At the r²SCAN+rVV10 level, a C atom (in C9H15Pt; bonded to 3 H and Pt; one of 3 alike) of the adsorbed product of the step Pt(MeCp)Me3 → C9H15Pt* + H* (Pt(MeCp)Me3 dissociates at a C-H bond of the ring's methyl) on Ru(0001), with a quarter layer of O in hcp hollows (2×2) (coverage 0.99 per nm²) (remark: the product may have lower forms) shows a d_C-H of 1.09 angstrom, a d_C-Pt of 2.05 angstrom and a Δz above the uppermost heavy atom of the adsorbate-free surface of 4.5 angstrom.
At the r²SCAN+rVV10 level, a C atom (in C5H5Mg; bonded to H, 2 C and Mg; one of 3 alike) of reacted MgCp2 (split into C5H5Mg (on O and Zn) and C5H5 (on In)) on bare amorphous InGaZnO4 (coverage 0.86 per nm²) (remark: one small patch, and a learned potential made the glass; other products may be lower) shows a d_C-H of 1.08 angstrom, a shortest C–C bond length of 1.40 angstrom, a maximum C–C bond length of 1.43 angstrom, a d_C-Mg of 2.32 angstrom and a Δz above the uppermost heavy atom of the adsorbate-free surface of 1.8 angstrom.
According to r²SCAN+rVV10, a C atom (bonded to H, O and C, and to Mo of the surface) of intact adsorbed benzaldehyde on 0.5 ML O(3-fold hollow)/Mo(110)-(2×1) (surface coverage 0.89 nm⁻²) has a d_C-H of 1.09 angstrom, a d_C-O of 1.41 angstrom, a r(C-C) of 1.48 angstrom, a C–Mo(surf) bond length of 2.25 angstrom and a Δz above the uppermost heavy atom of the adsorbate-free surface of 0.9 angstrom.
According to r²SCAN+rVV10, a C atom (in C2H3O; bonded to 3 H and C) of reacted acetic acid (split into C2H3O (on Hf and O) and OH (on Hf)) on pristine monoclinic HfO2(001) (surface coverage 0.95 nm⁻²) (remark: the surface is metastable, as it has a lower form; other products may be lower) has a d_C-H of 1.09 angstrom, a r(C-C) of 1.49 angstrom and a Δz above the uppermost heavy atom of the adsorbate-free surface of 2.3 angstrom.
At the r²SCAN+rVV10 level, a C atom (in C8H22HfN3; bonded to 3 H and C; one of 4 alike) of the adsorbed product of the step O-Hf(NEt2)3* + NH3 → O-Hf(NH2)(NEt2)2* + HNEt2 (earlier: Hf(NEt2)4 binds at O-H and loses NEt2 as HNEt2) on α-cristobalite SiO2 (101) with silanol number αOH = 4.9 nm⁻² (single silanols) (surface coverage 0.61 nm⁻²) (remark: the product may have lower forms) shows a d_C-H of 1.09 angstrom, a r(C-C) of 1.52 angstrom and a Δz above the uppermost heavy atom of the adsorbate-free surface of 1.6 angstrom.
At the r²SCAN+rVV10 level, a C atom (in C4H8O; bonded to H, O and C, and to N of the surface) of reacted butanal (inserted into a surface Si-N bond) on amorphous Si3N4 with areal densities of 4.3 × 10¹⁴ NH2/cm² and 4.3 × 10¹⁴ NH/cm² (surface coverage 0.86 nm⁻²) (remark: one small patch, and a learned potential made the glass; the surface is metastable, as it has a lower form; other products may be lower) shows a d_C-H of 1.10 angstrom, a d_C-O of 1.44 angstrom, a r(C-C) of 1.52 angstrom, a C–N(surf) bond length of 1.43 angstrom and a Δz above the uppermost heavy atom of the adsorbate-free surface of 0.3 angstrom.
According to r²SCAN+rVV10, a C atom (in C2H6Al; bonded to 3 H and Al; one of 2 alike) of reacted AlMe3 (split into C2H6AlCl (with Cl from the slab, with no bond to the surface) and CH3 (on Si)) on silicon (100) surface in the 2×1 reconstruction with one chlorine atom bonded to each dimer atom (surface coverage 0.85 nm⁻²) (remark: other products may be lower) has a d_C-H of 1.09 angstrom, a d_C-Al of 1.94 angstrom and a Δz above the uppermost heavy atom of the adsorbate-free surface of 3.2 angstrom.
At the r²SCAN+rVV10 level, a C atom (bonded to H and 2 C; one of 4 alike) of intact adsorbed RuCp2 on clean C54-TiSi2(001) slab (surface coverage 0.64 nm⁻²) (remark: the thin slab distorts; the surface is metastable, as it has a lower form; partly dissociated, with a bond stretched by over 18%) shows a d_C-H of 1.08 angstrom, a shortest C–C bond length of 1.36 angstrom, a maximum C–C bond length of 1.45 angstrom and a Δz above the uppermost heavy atom of the adsorbate-free surface of 4.4 angstrom.